[r²SCAN] low-density a-InGaZnO₄ (ρ = 5.24 g/cm³), O atom (bonded to 2 Ga and 1 Zn; 2.75 Å from the defect) at an O vacancy holding two H (charge +2; as one H on metal and a hydroxyl; the missing O was bonded to 2 Ga and 1 Zn; nearest metals Ga at 1.8 Å, Zn at 2.0 Å, Ga at 2.7 Å, Zn at 3.1 Å and Zn at 3.6 Å) (remark: such values missed their lab check; a learned potential made the glass): C_Q (e²qQ/h) of ¹⁷O = -5.00 MHz, quadrupolar asymmetry = 0.83
[r²SCAN] amorphous In-Ga-Zn oxide (In:Ga:Zn = 5:1:6), O atom (bonded to 2 In and 2 Zn; 3.04 Å from the defect) at an O vacancy (charge 0; the missing O was bonded to 3 In and 1 Zn; nearest metals In at 1.5 Å, Zn at 1.8 Å, In at 2.3 Å, In at 2.9 Å and Zn at 3.3 Å) (remark: such values missed their lab check; a learned potential made the glass): C_Q (e²qQ/h) of ¹⁷O = -1.88 MHz, quadrupolar asymmetry = 0.32
[r²SCAN] a-InGaZnO (In:Ga:Zn = 1:2:1), O atom (bonded to 3 Ga; 2.50 Å from the defect) at an O vacancy (charge +2; the missing O was bonded to 2 Ga and 1 Zn; nearest metals Zn at 2.2 Å, Ga at 2.3 Å, Ga at 2.3 Å, Ga at 3.0 Å and Ga at 3.2 Å) (remark: such values missed their lab check; a learned potential made the glass): C_Q (e²qQ/h) of ¹⁷O = 6.25 MHz, quadrupolar asymmetry = 0.30
[HSE06 on r²SCAN geometries] a-InGaZnO (In:Ga:Zn = 4:2:3), O atom (bonded to 1 In, 1 Ga and 1 Zn at 1.82 to 2.11 Å), quenched structure 6, no defects (remark: such values missed their lab check; a learned potential made the glass): C_Q (e²qQ/h) of ¹⁷O = 4.63 MHz
[HSE06 on r²SCAN geometries] amorphous In-Zn-O with In:Zn = 1:2, O atom (bonded to 2 In and 2 Zn; 3.67 Å from the defect) at interstitial H (charge +1; as a hydroxyl; nearest metals Zn at 2.5 Å, In at 2.5 Å, In at 2.7 Å, In at 2.7 Å and In at 2.8 Å) (remark: such values missed their lab check; a learned potential made the glass): C_Q (e²qQ/h) of ¹⁷O = 3.04 MHz
[r²SCAN] amorphous In-Ga-Zn oxide (In:Ga:Zn = 2:3:1), O atom (bonded to 2 Ga; 2.65 Å from the defect) at interstitial H (charge -1; as H on metal; nearest metals Ga at 1.5 Å, Ga at 1.9 Å, Ga at 3.1 Å, Ga at 3.6 Å and In at 3.8 Å) (remark: such values missed their lab check; a learned potential made the glass; usually not the lowest form at this charge; includes a lasting rearrangement of the glass): C_Q (e²qQ/h) of ¹⁷O = -5.21 MHz, quadrupolar asymmetry = 0.61
[HSE06 on r²SCAN geometries] a-InGaZnO (In:Ga:Zn = 1:3:2), O atom (bonded to 2 Ga and 1 Zn; 3.65 Å from the defect) at interstitial H (charge -1; as H on metal; nearest metals Zn at 1.6 Å, Ga at 1.8 Å, Zn at 2.8 Å, Zn at 2.9 Å and Ga at 2.9 Å) (remark: such values missed their lab check; a learned potential made the glass; usually not the lowest form at this charge): C_Q (e²qQ/h) of ¹⁷O = 5.81 MHz
[HSE06 on r²SCAN geometries] amorphous In-Ga-Zn oxide (In:Ga:Zn = 2:1:2), O atom (bonded to 3 In and 1 Ga; 3.79 Å from the defect) at interstitial H (charge -1; as a hydroxyl; nearest metals Ga at 2.3 Å, In at 2.4 Å, Zn at 2.7 Å, In at 2.7 Å and Zn at 2.8 Å) (remark: such values missed their lab check; a learned potential made the glass; it may ionize in a larger cell; metals trap two of the electrons, and in HSE06 such forms are almost never as stable as charge +1): C_Q (e²qQ/h) of ¹⁷O = 2.52 MHz
[LAK on r²SCAN geometries] amorphous In-Zn-O with In:Zn = 1:5, O atom (bonded to 1 In and 3 Zn; 2.34 Å from the defect) at interstitial H (charge -1; as a hydroxyl; nearest metals Zn at 2.4 Å, Zn at 2.5 Å, Zn at 2.5 Å, Zn at 2.5 Å and Zn at 2.6 Å) (remark: such values missed their lab check; a learned potential made the glass; it may ionize in a larger cell; metals trap two of the electrons, and in HSE06 such forms are almost never as stable as charge +1): C_Q (e²qQ/h) of ¹⁷O = 2.09 MHz
[LAK on r²SCAN geometries] amorphous Ga-Zn-O with Ga:Zn = 1:2, O atom (bonded to 1 Ga and 3 Zn at 1.87 to 2.17 Å), quenched structure 1, no defects (remark: such values missed their lab check; a learned potential made the glass): C_Q (e²qQ/h) of ¹⁷O = 1.99 MHz
[r²SCAN] Ga₂O₃ with an amorphous structure, O atom (bonded to 3 Ga; 2.69 Å from the defect) at interstitial H (charge -1; as H on metal; nearest metals Ga at 1.5 Å, Ga at 2.9 Å, Ga at 2.9 Å, Ga at 3.0 Å and Ga at 3.3 Å) (remark: such values missed their lab check; a learned potential made the glass; usually not the lowest form at this charge): C_Q (e²qQ/h) of ¹⁷O = 6.31 MHz, quadrupolar asymmetry = 0.26
[r²SCAN] a-InGaZnO (In:Ga:Zn = 1:1:2), O atom (bonded to 3 In and 1 Zn at 1.97 to 2.33 Å), quenched structure 4, no defects (remark: such values missed their lab check; a learned potential made the glass): C_Q (e²qQ/h) of ¹⁷O = 1.85 MHz, quadrupolar asymmetry = 0.38
[LAK on r²SCAN geometries] a-InGaZnO (In:Ga:Zn = 2:1:1), O atom (bonded to 1 In, 1 Ga and 2 Zn; 2.73 Å from the defect) at an O vacancy holding one H (charge -1; as H on metal; the missing O was bonded to 3 In and 1 Zn; nearest metals In at 2.0 Å, In at 2.1 Å, Zn at 2.3 Å, In at 2.5 Å and Zn at 3.3 Å) (remark: such values missed their lab check; a learned potential made the glass; it may ionize in a larger cell; metals trap two of the electrons, and in HSE06 such forms are almost never as stable as charge +1; includes a lasting rearrangement of the glass): C_Q (e²qQ/h) of ¹⁷O = 2.62 MHz
[r²SCAN] a-InGaZnO (In:Ga:Zn = 2:2:1), O atom (bonded to 2 Ga and 2 Zn at 1.89 to 2.17 Å), quenched structure 6, no defects (remark: such values missed their lab check; a learned potential made the glass): C_Q (e²qQ/h) of ¹⁷O = 4.23 MHz, quadrupolar asymmetry = 0.89
[HSE06 on r²SCAN geometries] amorphous In-Ga-O with In:Ga = 3:1, O atom (bonded to 4 In; 3.26 Å from the defect) (the higher in coupling of 2 such) at interstitial H (charge -1; as H on metal; nearest metals In at 1.8 Å, In at 1.9 Å, Ga at 2.8 Å, Ga at 3.0 Å and Ga at 3.7 Å) (remark: such values missed their lab check; a learned potential made the glass; usually not the lowest form at this charge): C_Q (e²qQ/h) of ¹⁷O = 2.39 MHz
[LAK on r²SCAN geometries] amorphous In-Ga-O with In:Ga = 1:1, O atom (bonded to 2 In and 1 Ga; to 3 In and 1 Ga without the defect; 2.29 Å from the defect) at an O vacancy holding one H (charge +1; as H on metal; the missing O was bonded to 3 In; nearest metals In at 2.0 Å, In at 2.2 Å, In at 2.5 Å, Ga at 3.4 Å and In at 3.4 Å) (remark: such values missed their lab check; a learned potential made the glass): C_Q (e²qQ/h) of ¹⁷O = 3.65 MHz
[LAK on r²SCAN geometries] amorphous In-Zn-O with In:Zn = 1:1, O atom (bonded to 2 In and 2 Zn; 3.82 Å from the defect) at an O vacancy holding one H (charge +1; as H on metal; the missing O was bonded to 1 In and 3 Zn; nearest metals Zn at 1.7 Å, In at 2.2 Å, Zn at 2.4 Å, Zn at 2.5 Å and In at 3.3 Å) (remark: such values missed their lab check; a learned potential made the glass): C_Q (e²qQ/h) of ¹⁷O = 3.24 MHz
[LAK on r²SCAN geometries] amorphous In-Zn-O with In:Zn = 1:3, O atom (bonded to 1 In and 3 Zn; 3.61 Å from the defect) at interstitial H (charge -1; as a hydroxyl; nearest metals Zn at 2.6 Å, In at 2.7 Å, In at 2.8 Å, Zn at 2.9 Å and Zn at 2.9 Å) (remark: such values missed their lab check; a learned potential made the glass; it may ionize in a larger cell; metals trap two of the electrons, and in HSE06 such forms are almost never as stable as charge +1): C_Q (e²qQ/h) of ¹⁷O = -2.23 MHz
[LAK on r²SCAN geometries] In₂O₃ with an amorphous structure, O atom (bonded to 4 In; 3.82 Å from the defect) at an O vacancy (charge 0; the missing O was bonded to 4 In; nearest metals In at 2.0 Å, In at 2.0 Å, In at 2.4 Å, In at 2.7 Å and In at 4.0 Å) (remark: such values missed their lab check; a learned potential made the glass; it may ionize in a larger cell): C_Q (e²qQ/h) of ¹⁷O = -2.16 MHz
[r²SCAN] amorphous In-Ga-Zn oxide (In:Ga:Zn = 5:1:3), O atom (bonded to 3 In and 1 Zn; 1.74 Å from the defect) at an O vacancy (charge 0; the missing O was bonded to 4 In; nearest metals In at 1.7 Å, In at 1.9 Å, In at 2.1 Å, In at 2.6 Å and Zn at 3.2 Å) (remark: such values missed their lab check; a learned potential made the glass; it may ionize in a larger cell; the sign means little, as η is near 1): C_Q (e²qQ/h) of ¹⁷O = 2.64 MHz, quadrupolar asymmetry = 0.99
[r²SCAN with semicore states] a-InGaZnO (In:Ga:Zn = 3:1:2), O atom (bonded to 3 In and 1 Zn at 1.97 to 2.28 Å), quenched structure 2, no defects (remark: such values missed their lab check; a learned potential made the glass; the sign means little, as η is near 1): C_Q (e²qQ/h) of ¹⁷O = -1.22 MHz
[LAK on r²SCAN geometries] a-InGaZnO (In:Ga:Zn = 10:1:1), O atom (bonded to 2 In and 1 Zn at 1.91 to 2.04 Å), quenched structure 4, no defects (remark: such values missed their lab check; a learned potential made the glass): C_Q (e²qQ/h) of ¹⁷O = 4.06 MHz
[LAK on r²SCAN geometries] amorphous In-Zn-O with In:Zn = 5:1, O atom (bonded to 3 In and 1 Zn; 3.35 Å from the defect) at an O vacancy holding two H (charge 0; as two H on metals; the missing O was bonded to 3 In; nearest metals In at 2.0 Å, In at 2.1 Å, In at 2.3 Å, In at 2.8 Å and In at 3.3 Å) (remark: such values missed their lab check; a learned potential made the glass; the sign means little, as η is near 1): C_Q (e²qQ/h) of ¹⁷O = 2.05 MHz